Computed values

Cr7Mo6 (R-3m, No. 166) was studied in DFT (PBE), where its energy of formation equals 0.1 eV per atom.

Co7Pd2Sn3 (P3m1, No. 156) was studied in DFT (PBEsol), where its density of states within about 0.4 eV of the Fermi level equals 1.204 states/eV per atom, its spin polarisation near the Fermi level equals -62.41 % and its largest spin moment on one atom equals 1.661 μB.

Within DFT (PBEsol), GaO6Sr2V (P4/mmm, No. 123) is found to have a volume of 12 Å³ per atom.

Within DFT (r2SCAN), omega-Nb (P6/mmm, No. 191) (remark: without LO-TO splitting) is found to have a top optical phonon of 199 cm⁻¹.

Cd2MnNb2O8 (C2/c, No. 15) was studied in PBE+U, where its net moment equals 0.0 μB per atom.

GeN2OSi (Cm, No. 8) (-2.25% biaxial (100) strain at constant perpendicular cell length) was studied in DFT (PBEsol), where its hole mass (harmonic mean over directions) equals 1.850 m_e, its energy relative to the unstrained cell equals 12.63 meV/atom and its mean in-plane stress, positive in tension equals -6.924 GPa.

Within PBEsol+D3, Mg3SeTe2 (P3m1, No. 156) (remark: doubtful: it includes the strain energy of another functional's geometry) is found to have an energy of formation of -0.9 eV per atom.

Within SevenNet-l3i5 (machine-learned potential), Bi2CCa3Ti (P-6m2, No. 187) is found to have a shear modulus (Hill average) of 17.57 GPa, a Young's modulus (Hill average) of 48.06 GPa, an elastic constant C11 of 78.95 GPa, an elastic constant C12 of 59.00 GPa, an elastic constant C13 of 39.20 GPa and an elastic constant C33 of 112.3 GPa.

Ga6NbW2 (C222, No. 21) (in the NbW2Al6 lattice) was studied in DFT (PBEsol), where its calculated band gap equals 0.0 eV.

cubic perovskite BaGeO3 (Pm-3m, No. 221) (initial space group C2/m) was studied in rigid-ion Morse (force field), where its volume equals 12 Å³ per atom.

Within DFT (PBEsol), CoAl3 (P4/mmm) (+2.4% biaxial strain in the (001) plane) is found to have a volume of 14 Å³ per atom.

Within DFT (PBE), Co4KNaSe4 (C2/m, No. 12) (under biaxial strain of -0.75% in the (001) plane) is found to have a calculated band gap of 0.0 eV.

Within DFT (PBEsol), Fe3Mn3Sn2 (P-6m2, No. 187) (under biaxial strain of +0.5% in the (0001) plane) is found to have a strain normal to the (0001) plane of -0.330 %.

Pb2STe (P4/mmm, No. 123) was studied in PET-OMat-S (machine-learned potential), where its volume equals 32 Å³ per atom.

Pb4C3Ge (P-4m2) (at 2 GPa) was studied in DFT (PBEsol), where its calculated band gap equals 0.0 eV.

Within DFT (r2SCAN), Al2PSb (Cm, No. 8) is found to have a density of states within about 0.2 eV of the Fermi level of 0.333 states/eV per atom.

Within DFT (LDA), Co2InNi (I4/mmm, No. 139) is found to have a net moment of 0.8 μB per atom.

MoSeS (P-3m1) (-0.5% uniaxial strain along [11-20]) was studied in HSE06@PBE, where its calculated smallest direct gap equals 1.207 eV.

Within DFT (PBEsol), KPtS6I (P312) (remark: doubtful: the gap is so narrow that the bands may be crossed or inverted) is found to have a calculated smallest direct gap of 0.191 eV.

Hf2N6Nb3Zr (P3m1, No. 156) (under biaxial strain of -1% in the (0001) plane) was studied in MACE-MPA-0 (machine-learned potential), where its volume equals 11 Å³ per atom.

CoFe (Cmm2, No. 35) was studied in DFT (r2SCAN), where its net moment equals 2.3 μB per atom. Experiment gives CoFe (CuZn type, Pm-3m) a saturation moment per atom of 2.35 μB (0 K, ordered state).

ScZr3Si4 (Imm2) was studied in rVV10, where its density of states within about 0.2 eV of the Fermi level equals 0.445 states/eV per atom.

zinc blende GeSn was studied in LAK, where its density of states within about 0.2 eV of the Fermi level equals 0.009 states/eV per atom.

Within LAK, CN3Ti8 (P2/m, No. 10) is found to have a calculated band gap of 0.0 eV.

Within DFT (LDA), CoIr (R-3m, No. 166) is found to have a density of states within about 0.4 eV of the Fermi level of 1.361 states/eV per atom and a largest spin moment on one atom of 1.451 μB.

Within rSCAN, an atomically thin sheet of Cl3Cr is found to have a net moment of 0.8 μB per atom.

Within DFT (r2SCAN), CsKMgSe2 (P-4m2, No. 115) (at p = 1.5 GPa) (remark: doubtful) is found to have a hole mass (harmonic mean over directions) of 1.386 m_e.

Within DFT (PBE), zinc blende BrCu (under biaxial strain of +2% in the (111) plane) (remark: doubtful) is found to have a strain normal to the (111) plane of -1.834 %.

N3NbTa2 (P-6m2, No. 187) (under uniaxial strain of -1.6% in the [1-100] direction) was studied in DFT (PBE), where its mean transverse strain equals 0.345 %.

AlN2Sc (Pna2_1, No. 33) (under biaxial strain of -0.75% in the (100) plane) was studied in hybrid DFT (HSE06), where its calculated band gap equals 3.7 eV.

Within DFT (PBE), FeMnNi6 (P4/mmm, No. 123) (under biaxial strain of +2.4% in the (001) plane) is found to have a net moment of 1.3 μB per atom.

Within HSE06@PBE, Al2SSe (Pmn2_1, No. 31) (under uniaxial strain of -1% in the [001] direction) is found to have a calculated band gap of 2.4 eV.